Simulation summary

## hydroxylated monoclinic HfO2(-111), with 2.3 terminal OH and 2.3 bridging OH per nm², surface Hf atom (bonded to 6 O, and to Cl of the adsorbate; 1.8 Å below the adsorbate-free surface's top heavy atom) beside intact adsorbed AlMe2Cl, coverage 0.76 per nm²
r2SCAN on r2SCAN+rVV10 geometries results
ground-state Bader charge of Hf: 2.65 e
Bader charge on core-ionised Hf, counting the hole's positive charge: 2.78 e

## OH-terminated α-cristobalite SiO$_{2}$(101) bearing 4.9 single Si–OH groups per square nanometer, Hf atom (in C8H21HfN2O; bonded to O and 2 N, and to 2 O of the surface) of the adsorbed product of the step O-Hf(NEt2)3* + H2O → O-Hf(NEt2)2(OH)* + HNEt2 (earlier: Hf(NEt2)4 binds at O-H and loses NEt2 as HNEt2), coverage 0.61 per nm²
r2SCAN on r2SCAN+rVV10 geometries results
remark: the product may have lower forms
ground-state Bader charge of Hf: 2.48 e
Bader charge on core-ionised Hf, counting the hole's positive charge: 2.53 e
ΔN$_{Bader}$ of the adsorbate (core-hole state minus ground state, overestimates charge transfer): 0.21

## ordered Hf$_{0.5}$Zr$_{0.5}$O$_{2}$ (Pc), V$_\text{Zr}$, polar orthorhombic phase, Hf and Zr in alternate (001) planes, charge -4, atom: Hf with 7 O at 1.98 to 2.29 Å, 3.4 Å from the defect
r²SCAN results
ground-state Bader charge of Hf: 2.62 e
Bader charge difference Δq of Hf (defective minus pristine crystal): -0.04 e